## a-Al$_{3}$O$_{3}$N, one triplet O2 molecule, at one cell's bottleneck, in a ring of 5 Al and 5 O atoms, centred 1.22 Å from the nearest atom of the undisturbed glass, closest contact O to O 1.98 Å
PBE0-D3(BJ) on r2SCAN+rVV10 geometries results
remark: not checked against measurements; a learned potential made the glass; bonds of the glass change; the search can miss sites where the gas takes an electron or reacts; for the intact gas, which may also react with the glass; the gas is partly an ion, which semilocal DFT favours; some of the gas's spin passes to the glass; a lower path may be missing
overall permeation barrier along the optimal minimum-energy path (MEP) through the glass, referenced to the isolated gas species: 5.58 eV
diffusion activation energy E$_{D}$ (maximum along the most favourable pathway through the glass, measured from the most stable site): 4.18 eV

## a-As$_{2}$Se$_{3}$, one N2 molecule, bottleneck of one cell, d(center–nearest atom) = 2.19 Å in the unperturbed host, guest–host d$_{min}$ = 2.99 Å for N···As
r2SCAN on r2SCAN+rVV10 geometries results
remark: not checked against measurements; a learned potential made the glass; what the saddle joins is unconfirmed; the barrier is only a lower bound for its path
overall permeation barrier along the optimal minimum-energy path (MEP) through the glass, referenced to the isolated gas species: 1.21 eV
diffusion activation energy E$_{D}$ (maximum along the most favourable pathway through the glass, measured from the most stable site): 0.91 eV